At the RPBE level, Sn diffusion in bulk Rh (remark: the same calculation in r2SCAN missed its lab check) shows a diffusion barrier of the Sn_RhV_Rh pair of 1.77 eV.